DFT results

formula & space group & system & functional & remark & result & experimental value \\
\hline
O1 Pb1 & #26 & - & r²SCAN+rVV10 & - & mass per unit volume 9.79 g/cm^3; decomposition energy ΔEd (compound minus competing phases) 25 meV/atom; cohesive energy Ec 4.22 eV atom⁻¹ & O1 Pb1 (litharge, P4/nmm): density 9.14 g/cm³ (printed as specific gravity); O1 Pb1 (phase not stated): cohesive energy 661.5 kJ/mol (298 K) \\
Al2 Mo3 N6 O6 Sr3 & #206 & - & DFT-r2SCAN & - & net spin moment 0.0 μB per atom & - \\
Bi1 O2 Rb1 & #15 & - & DFT-r2SCAN & - & shear elastic modulus 16 GPa; E-modulus 39 GPa & - \\
O20 P4 Pb1 Pr6 & #2 & - & DFT-HSE06 & without LO-TO splitting & ω_max(Γ) 1123 1/cm & - \\
Bi7 Li6 Te14 & #148 & (10-11) surface & r²SCAN+rVV10 & perhaps lowered by a distortion & γ_surf 0.4 J m-2 & - \\
Lu1 Te3 & #4 & (001) surface & r²SCAN+rVV10 & - & γ_surf 0.1 J m-2 & - \\
zinc-blende GaN & F-43m & (110) surface & DFT-r2SCAN & - & ionization potential 5.9 eV & GaN (P63mc): ionisation energy 7.5 eV (p-type; sum of electron affinity and band gap) \\
B6 Br1 Cs1 K2 O10 & #8 & - & PBE0 & - & calculated band gap 7.2 eV & - \\
Zr3N4 & Pnma & - & DFT-r2SCAN & - & electronic contribution to the dielectric constant from r2SCAN 9.64 & - \\
Al1 B2 Ga1 O5 & #1 & spin polarisation off & DFT-r2SCAN & - & ΔHf -2.4 eV atom⁻¹ & - \\
Co2 O6 Sb1 Ta1 & #4 & - & r²SCAN+U+rVV10 & - & net spin moment 0.0 μB per atom & - \\
C4 Mo1 Ti2 W1 & #186 & - & DFT-r2SCAN & - & shear elastic modulus 233 GPa; E-modulus 563 GPa & - \\